Computed values

* reaction of Ti(N(CH₃)₂)2Cl₂* with AlCl₃* to give Ti(N(CH₃)₂)2Cl* and AlCl₄* on Al-terminated γ-TiAl(110): optB88-vdW//rev-vdW-DF2 (remark: the same calculation in rev-vdW-DF2 missed its lab check; further bonds break past the saddle) ΔE‡ from the separately adsorbed reactants 0.98 eV
* Langmuir–Hinshelwood step SiCl* + H* → HCl* + Si* on Si-terminated TaSi₂(101̄2): RPBE//rev-vdW-DF2 ΔE‡ from the separately adsorbed reactants 1.74 eV
* the reaction CHCHCHCHCHCHCHCH* + O* → CHCHCHCHCHCHCCH* + OH* on Cu(111): r2SCAN+rVV10//rev-vdW-DF2 (remark: the same calculation in rev-vdW-DF2 missed its lab check) ΔE‡ from the separately adsorbed reactants 1.33 eV
* conversion of adsorbed MoCl₄ and adsorbed SiCl₃ into adsorbed MoCl₃ and adsorbed SiCl₄ on Si-terminated tetragonal MoSi₂(112): RPBE//rev-vdW-DF2 (remark: the surface itself rearranges; only an estimate, as no saddle converged) ΔE‡ from the separately adsorbed reactants 1.64 eV
* surface step CH₃N(CH)CHCN(CH₃)CH₃* + O* → CH₃N(CH)CHCN(CH₂)CH₃* + OH* on the (0001) face of cobalt: RPBE//rev-vdW-DF2 ΔE‡ from the separately adsorbed reactants 1.43 eV
* the reaction (EtCp)* + O* → cyclo[C(CHCH3)CHCHCHCH]* + OH* on Rh(211): rev-vdW-DF2 (remark: this method missed its lab check) ΔE‡ from the separately adsorbed reactants 1.08 eV
* surface step Ti(NH₂)Br₃* + H* → Ti(NH₂)Br₂* + HBr* on the N/Ti-terminated (100) face of TiN: optB88-vdW//rev-vdW-DF2 (remark: the same calculation in rev-vdW-DF2 missed its lab check; freeing the products takes more than this barrier; only an estimate, as no saddle converged; a reactant or product has no intact minimum) ΔE‡ from the separately adsorbed reactants 2.18 eV
* hydrogenation of hfac* by CH₃OH* to hfacH* and CH₃O* on Ir(111), Hhfac: hexafluoroacetylacetone (enol), hfac: hexafluoroacetylacetonate: optB88-vdW//rev-vdW-DF2 (remark: the same calculation in rev-vdW-DF2 missed its lab check; a lower minimum lies just before the saddle; the top lies below the separated reactants or products) ΔE‡ from the separately adsorbed reactants 0.01 eV
* formation of Ta(CH₃O)* and CH₃OH* from Ta(CH₃O)₂* and H* on the nitrogen-terminated (101̄1) facet of ε-TaN: RPBE//rev-vdW-DF2 (remark: the saddle is only one stage's, and another may be higher; DFT didn't follow the whole path) ΔE‡ from the separately adsorbed reactants 2.37 eV
* reaction H₂O* + I* → HI* + OH* on Si-terminated NbSi₂(101̄2): r2SCAN+rVV10//rev-vdW-DF2 (remark: the same calculation in rev-vdW-DF2 missed its lab check) ΔE‡ from the separately adsorbed reactants 0.79 eV
* surface step CH₂CH* + O* → CH₂C* + OH* on the (110) face of molybdenum: RPBE//rev-vdW-DF2 ΔE‡ from the separately adsorbed reactants 1.51 eV
* reaction MoH2Cp2* + H* → MoH2(Cp)* + CpH* on Mo/N-terminated β-Mo2N(001): r2SCAN+rVV10//rev-vdW-DF2 (remark: the same calculation in rev-vdW-DF2 missed its lab check; the saddle is only one stage's, and another may be higher; DFT didn't follow the whole path) ΔE‡ from the separately adsorbed reactants 1.49 eV